First-principles data

Formula	Space group	System	observed	Functional	Remark	ΔE$_{f}$ [eV per atom]
HfZrTa4Nb6N12	Cm	-	-	rev-vdW-DF2	doubtful: it includes the strain energy of another functional's geometry	-1.49
Y3InN4	Pm-3m	-	-	SCAN	doubtful: it includes the strain energy of another functional's geometry	-1.48
In3Ga5As8	Amm2	-	-	PET-OMAD-S (machine-learned potential)	-	-0.25
In$_{2}$Sb$_{2}$TeSe$_{5}$	-	sheet	-	LDA	doubtful: it includes the strain energy of another functional's geometry	-0.25
BaSrZrMnO6	Pmmm	-	-	PW91	not the ground state; doubtful: it includes the strain energy of another functional's geometry	-2.90
CdS	P6$_{3}$/mmc	-	CdS (greenockite, P63mc): formation enthalpy = -161.9 kJ/mol, or -0.839 eV/atom (298.15 K)	GGA-PBEsol	-	-0.51
Pd$_{4}$SeO$_{3}$	I$\bar{4}$2m	-	-	MACE-MPA-0 (machine-learned potential)	-	-0.41
B2 MgAu	Pm$\bar{3}$m	-	-	PET-OMat-S (machine-learned potential)	-	-0.62
CrVBr$_{6}$	-	sheet	-	GGA-PBE	doubtful: it includes the strain energy of another functional's geometry	-0.95
Ga$_{4}$In$_{2}$P$_{3}$As$_{3}$	Cm	-	-	revPBE	doubtful: it includes the strain energy of another functional's geometry	-0.29
WNbS$_{2}$Se$_{2}$	Cm	-	-	PBE+D3(BJ)	-	-0.88
NbTa$_{2}$B$_{2}$	P4/mbm	-	-	PET-OMat-S (machine-learned potential)	-	-0.65
In$_{2}$VMn$_{3}$B$_{4}$	Cm	-	-	GGA-PBEsol	-	-0.26
W2MoGe6	C222	-	-	GGA-PBE	-	0.13
WVN$_{2}$	Pmm2	-	-	PET-MAD-S 1.6 (machine-learned potential)	-	-0.84
Si$_{2}$Sb$_{3}$AsO$_{14}$	P3	-	-	GGA-PBE	-	-1.50
Hg$_{2}$CdS$_{3}$	P3m1	-	-	MACE-MPA-0 (machine-learned potential)	-	-0.30
GeSiO4	P21	-	-	vdW-DF-C09	doubtful: it includes the strain energy of another functional's geometry	-2.13
InAlMgS$_{4}$	Imma	-	-	GGA-PBE	-	-0.99
GaCsS$_{2}$-mC16	-	-	-	PBE+D3(BJ)	doubtful: it includes the strain energy of another functional's geometry	-1.14
corundum-type Ga$_{2}$O$_{3}$	-	-	Ga2O3 (C2/m): formation enthalpy = -261 kcal/mol (298 K)	PBE+D4	doubtful: it includes the strain energy of another functional's geometry	-1.95
RuGe	Pm-3m	-	-	PET-OMat-S (machine-learned potential)	-	-0.21
Sn$_{3}$ZrS$_{8}$	P2/m	-	-	r²SCAN+D3(BJ)	-	-0.87
TiZr$_{3}$Se$_{8}$	-	sheet	-	MACE-MPA-0+D3(BJ) (machine-learned potential)	-	-1.17